Calculations on Cd at the Ga position (CdGa) (site 1 of 2) in monoclinic Ga3Cu11 (#6) (1/6 substitution) with OFR2 yield an average DOS within approximately ±0.4 eV of the Fermi level of 0.298 states/eV per atom.